## zincblende PbSe
PET-MAD-S 1.6 (machine-learned potential) results
remark: doubtful: it includes the strain energy of another functional's geometry
formation energy from the elements: -0.44 eV atom⁻¹
experiment: PbSe (Fm-3m): formation enthalpy -102.93 kJ/mol

## alpha-Si3N4 (P31c), +0.5% uniaxial strain along [1-100]
DFT-PBEsol results
conduction-band effective mass: 0.69 m0
experiment: Si3N4 (amorphous): electron mass 0.5 m_e (film, approximate value)

## TiIn$_{2}$ (I4/mmm, no. 139)
DFT-r2SCAN results
volume per atom: 21.1 Å³ per atom

## rutile MnF$_{2}$
DFT-PBE results
remark: not the ground state
harmonic average of the effective mass of holes over crystal directions: 2.017 m0
maximum site-projected spin moment: 4.492 Bohr magnetons
experiment: ordered moment 5 μB (rutile, for Mn)